DFT results

transition-state theory on optB88-vdW//r2SCAN+rVV10 (no better than guessing on published processes) predicts that the initial uptake of bis(ethylcyclopentadienyl)ruthenium after the inhibitor benzotriazole (100 Pa; a layer with a one-molecule gap in each cell wherever it stays) on bare Cu(111) versus methylated amorphous SiO2 (a model of SiOCH), with 2.8 Si-CH3 and 1.4 OH per nm² (precursor at 10 Pa) (remark: r2SCAN+rVV10 missed its lab check on sticking probabilities; first steps on ideal surfaces, not a film's selectivity; one patch of a glass that a learned potential made; the slab may have a lower form; this approach missed its lab check on selectivity; uptake on Cu(111) may be too high; uptake on SiOCH may be too high) has a log10(R_Cu(111)/R_SiOCH) for uptake at 250 °C of -6.8 and a log10(R_Cu(111)/R_SiOCH) for uptake at 350 °C of -6.4.